DFT results

Calculations on cubic Er3AlN in Pm-3m with MS2 (remark: doubtful: it includes the strain energy of another functional's geometry) yield a formation energy of -1.22 eV per atom.
With GGA-PBEsol, we obtain for SrAg2ZrSn2 in R3m a formation energy of -0.35 eV per atom.
With GGA-PBE, we obtain for orthorhombic YSc3In2N6 in Pmm2 a formation energy of -1.09 eV per atom.
Calculations on orthorhombic NdNiGe3 in Cmmm with GGA-PBE yield a formation energy of -0.60 eV per atom.
Calculations on cubic ordered Sn0.125Ge0.875 in P-43m with PET-OMAD-S (machine-learned potential) yield a formation energy of 0.03 eV per atom.
Calculations on monoclinic Sc2InAl3Cd3O12 in Cm with LAK (remark: doubtful: it includes the strain energy of another functional's geometry) yield a formation energy of -2.67 eV per atom.
With LDA, we obtain for orthorhombic Sn3HfF10 in Pmmm (remark: doubtful: it includes the strain energy of another functional's geometry) a formation energy of -2.84 eV per atom.
Calculations on RuTeSe in Pmn21 with WC yield a formation energy of -0.40 eV per atom.
With r²SCAN, we obtain for orthorhombic ordered GaAs0.5Sb0.5 in Pmm2 a formation energy of -0.31 eV per atom.
With r²SCAN, we obtain for YBa2NbO6 in P4/mmm a formation energy of -3.27 eV per atom.
Calculations on orthorhombic HfTaSi in Pnma with GGA-PBE (remark: doubtful: it includes the strain energy of another functional's geometry) yield a formation energy of -0.71 eV per atom.
Calculations on Pb3HgSe4 in R3m with LDA yield a formation energy of -0.22 eV per atom.
With WC, we obtain for B3 ZnO a formation energy of -1.55 eV per atom. In the lab, ZnO (zincite, P63mc) shows a formation enthalpy of -83.7 kcal/mol (298 K).
With PET-OMat-S (machine-learned potential), we obtain for orthorhombic RuIr in Cmmm a formation energy of 0.43 eV per atom.
With PET-OMAD-S (machine-learned potential), we obtain for monoclinic Li3V3S5Se in Cm a formation energy of -1.15 eV per atom.
With GGA-PBEsol, we obtain for Nb4TaC2N3 in P-6m2 a formation energy of -0.94 eV per atom.
With PET-OMat-S (machine-learned potential), we obtain for a 2D form of SnZnPCl a formation energy of -0.22 eV per atom.
With PET-MAD-S 1.6 (machine-learned potential), we obtain for Ta2W2Se5Te3 in P3m1 (remark: doubtful: it includes the strain energy of another functional's geometry) a formation energy of -0.55 eV per atom.
Calculations on zinc-blende ZnTe with r²SCAN yield a formation energy of -0.57 eV per atom. In the lab, it shows a formation enthalpy of -28.5 kcal/mol (298 K).
With LDA, we obtain for cubic RbCaHfNbO6 in F-43m a formation energy of -3.28 eV per atom.
With GGA-PBEsol, we obtain for cubic La2CuTiO6 in Fm-3m a formation energy of -2.81 eV per atom.
Calculations on trigonal Ta5NbC6 in P-3m1 with PET-MAD-S 1.6 (machine-learned potential) yield a formation energy of -0.73 eV per atom.
Calculations on tetragonal Ga2BC2 in I4/mmm with GGA-PBEsol yield a formation energy of 0.69 eV per atom.
Calculations on Sr2SnTiO6 in P4/mmm with GGA-PBE yield a formation energy of -2.66 eV per atom.